Calculated properties

formula & space group & method & E$_{form}$ [eV/atom] & measured \\
\hline
YScO$_{2}$(O$_{2}$) & Cm & DFT-r2SCAN & -3.15 & - \\
Zr6Ni16Si7 & Fm-3m & DFT-r2SCAN & -0.79 & - \\
phenacite-type germanium nitride & - & r2SCANh & -0.18 & Ge3N4 (phase not stated): formation enthalpy = -65.3 kJ/mol (298 K) \\
MnOs & Pmma & DFT-r2SCAN & -0.06 & - \\
TmFe2Al & P63/mmc & DFT-r2SCAN & -0.24 & - \\
ordered Mg$_{1.5}$Hg$_{0.5}$Rh & P4/mmm & DFT-r2SCAN & -0.43 & - \\
CaBiVO5 & Pbca & DFT-r2SCAN & -2.52 & - \\
La$_{2}$Pd$_{4}$Al$_{3}$ & Cmce & r2SCAN+rVV10 & -0.86 & - \\
Al$_{35}$WN$_{36}$ & Cm & DFT-r2SCAN & -1.54 & - \\
NiFe$_{8}$Ga$_{7}$Te$_{8}$O$_{48}$ & C2 & DFT-HSE06 & -1.37 & - \\
CuGeON & Pmc2$_{1}$ & DFT-HSE06 & -0.60 & - \\
As$_{2}$TeSe$_{2}$ & C2/m & vdW-DF3-opt2 & -0.09 & - \\
Co$_{2}$ZnGe$_{2}$ & P$\bar{3}$m1 & DFT-r2SCAN & -0.01 & - \\
NiFeGaO$_{4}$ & P4$_{1}$22 & DFT-r2SCAN & -1.69 & - \\
K$_{2}$Cu$_{2}$ThS$_{4}$ & C2/m & DFT-r2SCAN & -1.43 & - \\
SrCdGeS$_{4}$ & Ama2 & r2SCAN+rVV10 & -1.18 & - \\
Pr2GaAl2Ge & Pmm2 & r2SCAN+rVV10 & -0.71 & - \\
Ge$_{3}$TeSe$_{2}$ & P3m1 & vdW-DF3-opt2 & -0.20 & - \\
VRu$_{4}$Ga$_{3}$ & I4/mmm & DFT-r2SCAN & -0.45 & - \\
Rb$_{2}$Pd(IO$_{3}$)$_{6}$ & R$\bar{3}$ & DFT-r2SCAN & -0.57 & - \\
Cd$_{3}$BeS$_{4}$ & Pmn2$_{1}$ & r2SCAN+rVV10 & -0.88 & - \\
Cs4K2Au & I4/mmm & DFT-r2SCAN & -0.07 & - \\
In3AlP4 & P-4m2 & DFT-r2SCAN & -0.46 & - \\
Li8YMg48Sc7O64 & I4/mmm & DFT-r2SCAN & -3.03 & - \\
Ag(AsF$_{6}$)F & Pnma & r2SCAN+rVV10 & -1.99 & - \\
K2NiF4-type Ca2SiO4 & I4/mmm & DFT-r2SCAN & -3.17 & Ca2SiO4 (β (larnite), P21/c): formation enthalpy = -2255 kJ/mol (298.15 K) \\
Na$_{2}$HgPb & Cmcm & r2SCAN+rVV10 & -0.22 & - \\
Cd$_{2}$Sn$_{2}$BiP$_{3}$ & C2 & r2SCAN+rVV10 & -0.07 & - \\
Sc$_{4}$ZrN$_{4}$ & I4/m & DFT-PBEsol & -1.84 & - \\
LuIn$_{17}$Al$_{6}$O$_{36}$ & P1 & DFT-r2SCAN & -2.28 & - \\
Co-åkermanite (Ca$_{2}$CoSi$_{2}$O$_{7}$) & - & DFT-r2SCAN & -2.89 & - \\
Ta$_{11}$OsSi$_{24}$ & C2 & DFT-r2SCAN & -0.43 & - \\